[HSE06 hybrid DFT] Ba15CaHf4Ti12O48 (R3m): cell volume per atom = 13.3 Å^3/atom
[r2SCAN+rVV10, against HSE06's band edges] alpha-mercury sulfide, As at the S position (As_S): donor level below the CBM = 1.74 eV, acceptor ionisation energy (E_A − E_V) = 0.96 eV, depth of the defect's deepest level from the nearer band edge = 0.96 eV
[r2SCAN meta-GGA] MnIr3 (P63/mmc), (10-12) surface: E_vac − E_F = 4.90 eV
[r2SCAN+U] brownmillerite Ca2MnFeO5: magnetic moment per atom = 0.00 μ_B/atom
[r2SCAN meta-GGA] Nb3Ni (Pm-3n), (1 1 1) surface (remark: on (111), with the saddle 0.72 eV below the gas): ΔE‡_diss from H2O(g) (r²SCAN) = 0.00 eV
[the study of a defect (r2SCAN, along one configuration coordinate)] CuCdGaS3 (Cm), Mg at the Ga position (Mg_Ga): full width at half-maximum (FWHM) of the defect-related PL band at 300 K = 0.14 eV
[r2SCAN+rVV10] CdZn2TeSe2 (Cmc21): magnetic moment per atom = 0.00 μ_B/atom
[r2SCAN meta-GGA] bismuth stannate (Cc): cell volume per atom = 14.1 Å^3/atom
[r2SCAN meta-GGA] Ca12V7MoO32 (P1): cell volume per atom = 12.8 Å^3/atom
[r2SCAN0] Sr8LaZr7O24 (P-1): volumetric mass density = 5.49 g/cm^3, E_compound − E_competing phases = 70 meV atom⁻¹
[r2SCAN+rVV10] YFe4Ge2 (Pnnm): incompressibility = 124 GPa
[r2SCAN meta-GGA] Nb4NiGa (P4/mcc), (100) surface, no spin: E_vac − E_F = 4.20 eV
[r2SCAN meta-GGA] Sc5O2 (C2/c): shear modulus of elasticity = 64 GPa, elastic modulus = 160 GPa
[the study of doping limits (r2SCAN, against HSE06's band edges)] Ba2Si5N8 (Pmn21): depth of the n-type pinning level below the bottom of the conduction band = 0.71 eV, p-type dopability limit above the valence band edge = 0.09 eV
[r2SCAN (on a learned potential's structures, which DFT didn't relax again where its forces were small, with any size correction from that potential's own relaxations)] zinc silicate-IV: E_m (H_i, lowest-barrier path) = 0.816 eV
[r2SCAN meta-GGA] Ag7Mg(P2O7)4 (C2): volumetric mass density = 4.52 g/cm^3, E_compound − E_competing phases = 14 meV atom⁻¹, energy of cohesion = 4.63 eV/atom
[r2SCAN+rVV10] KSb2Se4 (P-1): ΔE_f = -0.57 eV/atom
[r2SCAN meta-GGA] Na2Pt3Sb (R-3m): ΔE_f = -0.51 eV/atom
[r2SCAN+rVV10] RbSH (P21/m): ΔE_f = -0.92 eV/atom [experiment: RbSH (R-3m): formation enthalpy -62.4 kcal/mol (298 K)]
[r2SCAN+rVV10] BaTaS3 (P63/mmc), (10-10) surface: E_surf = 0.44 J m⁻²
[r2SCAN meta-GGA] Ti3NbPb2C2 (P3m1): ΔE_f = -0.60 eV/atom
[r2SCAN+rVV10] NiIn15Sb8P8 (C2): volumetric mass density = 5.39 g/cm^3, E_compound − E_competing phases = 78 meV atom⁻¹, energy of cohesion = 3.19 eV/atom, total DOS at the Fermi energy = 0.19 per eV per atom
[r2SCAN+U] CaMgFe2Ti2(PO4)6 (R3): largest atomic magnetic moment = 4.03 μ_B, spontaneous magnetization = 0.00 T, energy of the lowest non-ferromagnetic order relative to the ferromagnetic state = -17 meV per magnetic atom
[DD-RSH-CAM with spin-orbit coupling] orthorhombic ZnSiN2 (Pna21): offset of the lowest direct gap above the band gap calculated with DD-RSH-CAM = 0.37 eV